## RbScGeBr6 (space group P312, no. 149)
r²SCAN results
remark: doubtful
electron effective mass: 9.15 m₀

## Ti3Te2Se (space group R32, no. 155)
HSE06 results
formation energy: -0.87 eV atom⁻¹

## Mo2Co3Ag (space group P-6m2, no. 187), on the lattice of Mo2Co3Ni
r²SCAN results
net magnetization: 0.57 Bohr magnetons per atom

## CsK2AsO4 (space group I-42m, no. 121), at 2.5 GPa
PBEsol results
volume: 18.7 Å³/atom